Calculated properties

With RPBE, we obtain for Re diffusion along the coincidence interface of Ru(0001) with Ti-terminated TiN(111) (matched at 16:13 surface cells, rotated by 13.9°, TiN strained by 0.3% and 0.3%) (remark: the same calculation in r2SCAN missed its lab check; an idealized interface) an energy of the substitutional Re above the most stable state of Re there of 0.00 eV and an energy of the pair of substitutional Re and a vacancy on Ru sites above the most stable state of Re there of 1.60 eV.